According to DFT-HSE06, B2 CoAl (+3% [001]/[110] shear strain) has a calculated band-gap energy of 0.00 eV. In experiments on unstrained CoAl (Pm-3m), the band gap is 0 eV (metallic, no gap).